- H8TiP2F6 in P-3m1: SevenNet-l3i5+D3(BJ) (machine-learned potential) elastic constant C44 13.46 GPa, Poisson's ratio (Hill average) 0.360
- InAg₆V in P4/mmm: MACE-MPA-0 (machine-learned potential) (remark: not the ground state) elastic constant C44 35.13 GPa, Poisson's ratio (Hill average) 0.365, longitudinal speed of sound in a polycrystal 3.294 km/s, transverse speed of sound in a polycrystal 1.518 km/s, elastic Debye temperature 193.4 K